Relaxed structures from a DFT study of the aqueous cleavage of the Si-O bond of Si(OH)-O at a corner of the cube Si8O12, whose other corners bear H (a cluster model of SiO2) by H3PO4; 3 further explicit waters

They can include metastable forms and fragments. Learned potentials proposed many of the starting structures.

The products' complex (17 H, 20 O, 1 P and 8 Si atoms, singlet), relaxed in B3LYP-D4 in a continuum of water:
46
pbc="F F F"
O -2.714 1.477 -1.599
Si -1.453 0.607 -1.081
O -1.651 0.022 0.412
Si -2.399 -1.012 1.426
O -2.508 -2.464 0.686
Si -1.709 -3.696 -0.026
O -0.537 -4.222 0.981
Si 0.892 -3.801 1.651
O 0.622 -2.761 2.874
Si -0.009 -1.358 3.421
O -1.487 -1.146 2.764
O 0.964 -0.13 2.982
Si 2.011 0.483 1.891
O 1.973 -0.418 0.529
Si 2.186 -1.751 -0.368
O 1.798 -3.065 0.511
O 1.194 -1.658 -1.673
Si -0.307 -1.97 -2.261
O -1.004 -3.154 -1.395
O -1.2 -0.608 -2.121
O 1.538 2.009 1.578
O 1.053 2.191 -3.16
P 0.75 2.653 -1.704
O 1.954 2.914 -0.87
O -0.189 3.881 -1.922
O -0.111 1.543 -0.996
O -2.166 3.837 -0.27
O 2.67 0.214 -3.409
O -1.071 2.931 2.002
H -2.789 2.369 -1.186
H -3.736 -0.544 1.782
H -2.633 -4.784 -0.329
H 1.576 -4.991 2.148
H -0.129 -1.403 4.876
H 3.365 0.444 2.46
H 3.563 -1.856 -0.848
H -0.214 -2.352 -3.666
H 1.718 1.419 -3.269
H 1.756 2.398 0.682
H -2.704 4.632 -0.137
H -1.794 3.581 0.623
H -0.963 3.972 -1.262
H 2.217 -0.549 -3.004
H 2.839 -0.045 -4.329
H -1.01 3.558 2.738
H -0.152 2.606 1.865
